Calculated properties

| crystal | symmetry | method | result |
|---|---|---|---|
| monoclinic C10H10N2NiS8 | P21/c | r²SCAN+rVV10 | per-atom electron population of the occupied N(2p) states 2.9; band center ε_2p − E_VBM of occupied N states -6.93 eV; per-atom electron population of the occupied H(1s) states 0.6; band center ε_1s − E_VBM of occupied H states -5.63 eV; per-atom electron population of the occupied Ni(3d) states 8.7; band center ε_3d − E_VBM of occupied Ni states -2.23 eV |
| triclinic Ag-Al compound Ag13Al2 | P-1 | r2SCAN | per-atom electron population of the occupied Ag(4d) states 9.8; centre of gravity of the occupied Ag 4d states with respect to the Fermi energy -4.99 eV; per-atom electron population of the occupied Al(3p) states 2.7; centre of gravity of the occupied Al 3p states with respect to the Fermi energy -3.46 eV |
| orthorhombic Mg-Ni-Pd compound Mg5NiPd6 | Immm | r2SCAN | per-atom electron population of the occupied Ni(3d) states 8.9; centre of gravity of the occupied Ni 3d states with respect to the Fermi energy -1.32 eV; per-atom electron population of the occupied Pd(4d) states 9.6; centre of gravity of the occupied Pd 4d states with respect to the Fermi energy -3.28 eV |
| monoclinic Mg-In-Sn compound Mg3In2Sn2 | C2/m | r2SCAN | per-atom electron population of the occupied In(5s) states 1.4; centre of gravity of the occupied In 5s states with respect to the Fermi energy -5.22 eV; per-atom electron population of the occupied In(5p) states 2.4; centre of gravity of the occupied In 5p states with respect to the Fermi energy -3.02 eV; per-atom electron population of the occupied Sn(5s) states 1.6; centre of gravity of the occupied Sn 5s states with respect to the Fermi energy -7.17 eV |
| orthorhombic Y-Mg-Au-Sn compound Y3Mg2Au3Sn | Amm2 | r2SCAN | per-atom electron population of the occupied Sn(5p) states 3.5; centre of gravity of the occupied Sn 5p states with respect to the Fermi energy -2.56 eV |
| rhombohedral N12Rb7Se | R-3 | r2SCAN | per-atom electron population of the occupied Rb(4p) states 6.0; centre of gravity of the occupied Rb 4p states with respect to the Fermi energy -13.19 eV; per-atom electron population of the occupied N(2p) states 3.3; centre of gravity of the occupied N 2p states with respect to the Fermi energy -7.68 eV; per-atom electron population of the occupied Se(4p) states 5.4; centre of gravity of the occupied Se 4p states with respect to the Fermi energy -2.12 eV |
| monoclinic AsTe4V | C2/m | r²SCAN+rVV10 | per-atom electron population of the occupied Te(5s) states 1.9; centre of gravity of the occupied Te 5s states with respect to the Fermi energy -10.93 eV; per-atom electron population of the occupied Te(5p) states 4.2; centre of gravity of the occupied Te 5p states with respect to the Fermi energy -2.57 eV |
| orthorhombic Cu2FeGeS4 | Pmn21 | r2SCAN | per-atom electron population of the occupied Cu(3d) states 9.7; band center ε_3d − E_VBM of occupied Cu states -1.98 eV; per-atom electron population of the occupied Fe(3d) states 6.4; band center ε_3d − E_VBM of occupied Fe states -2.99 eV; per-atom electron population of the occupied Ge(4s) states 1.3; band center ε_4s − E_VBM of occupied Ge states -10.66 eV |